First-principles data

| Crystal | Symmetry | System | Method | Remark | E<sub>surf</sub> [J/m²] |
|---|---|---|---|---|---|
| monoclinic CaMn<sub>3</sub>Al<sub>9</sub> (021) surface | C2/m | - | r2SCAN | - | 1.23 |
| Sc2BiSe | P63/mmc | (10-10) surface | r2SCAN | - | 0.59 |
| monoclinic Ag<sub>2</sub>CdGeTe<sub>3</sub>Se (001) surface | Cm | - | r2SCAN+rVV10 | may be polar | 0.59 |
| orthorhombic Li<sub>2</sub>TiTeO<sub>6</sub> (101) surface | Pnn2 | - | r2SCAN | - | 0.91 |
| Ba4LaO5 | I4 | (101) surface | r2SCAN | - | 0.50 |
| monoclinic Sc<sub>2</sub>GeTe<sub>4</sub> (100) surface | C2/m | - | r2SCAN+rVV10 | may be polar | 0.51 |
| orthorhombic Mg<sub>2</sub>Pd<sub>6</sub>P (121) surface | Immm | - | r2SCAN | - | 1.35 |
| cubic Fe<sub>7</sub>Ir (211) surface | Im-3m | - | r2SCAN | - | 2.63 |